Computed values

Ba$_{2}$YInTe$_{5}$ (space group #36)
functional: r2SCAN+rVV10, corrected for spin-orbit coupling
heat of formation: -1.56 eV atom⁻¹